Crystal; Symmetry; System; Functional; Remark; Result
orthorhombic Tl2Ra2O5; Ima2, #46; -; r2SCAN; -; "calculated density 9.13 g/cc; signed distance to the hull of all other phases (positive above) 8 meV/atom; cohesive energy 4.05 eV per atom; DOS at the Fermi level 0.05 per eV per atom"
Al3PSe3; Pc; start: r²SCAN; GW (G0W0@r2SCAN); -; calculated band gap 2.89 eV
orthorhombic K2WF7; C2221, #20; -; r2SCAN+U; the magnetic order is undecided; total magnetic moment per atom 0.10 μB per atom
cubic TaNi2Be; Fm-3m, #225; -; r2SCAN+rVV10; -; "calculated density 10.81 g/cc; signed distance to the hull of all other phases (positive above) 157 meV/atom; cohesive energy 5.73 eV per atom; DOS at the Fermi level 0.82 per eV per atom"
rhombohedral Tl2BrCl; R-3m, #166; -; r2SCAN+rVV10; -; total magnetic moment per atom 0.00 μB per atom
Ca2UMoO6; P21/c; -; r2SCAN+U; -; "calculated density 6.34 g/cc; signed distance to the hull of all other phases (positive above) -27 meV/atom"
hexagonal UPtGe; P63/mmc, #194; -; r2SCAN; -; "calculated density 13.62 g/cc; signed distance to the hull of all other phases (positive above) 16 meV/atom; cohesive energy 5.86 eV per atom; DOS at the Fermi level 0.74 per eV per atom"
MgMn4Se5; I-4; -; HSE06; -; "maximum local moment m_max 4.40 Bohr magnetons; net magnetization 0.00 T; ferromagnetic stabilization energy relative to the lowest competing magnetic order -64 meV per magnetic atom"